Calculated properties

At the HSE level, silver zinc tin sulfide (Pc) (+0.75% equibiaxial strain in (001)) shows a longest Sn–neighbour distance in the first coordination sphere of 2.417 Å and a strain along the (001) plane normal of -0.766 %.
At the r²SCAN level, Ca2CrN2 (C2/m) shows a V/N of 15 A^3/atom.
According to LDA+SOC, HfZrCTe (P63mc) (remark: doubtful: it includes the strain energy of another functional's geometry) has a formation energy per atom of -1.0 eV/atom.
According to AM05, MoRuNi₂ (I-4m2) has a formation energy per atom of 0.0 eV/atom.
At the r²SCAN level, rubidium hexachloroplumbate (P-3m1) (remark: doubtful) shows a harmonic average of the effective mass of holes over crystal directions of 1.705 mₑ.
According to r²SCAN, AgCuAl₆ (P4/mmm) has a N(E) within ~0.2 eV of EF of 0.348 states/eV per atom.
At the DD-r2SCANH level, CaHOF (R3m) (-0.8% equibiaxial strain in (0001)) shows a calculated direct band gap of 9.749 eV.
According to SOGGA11, LiNi₂As₂ (Fmmm) has a V/N of 16 A^3/atom.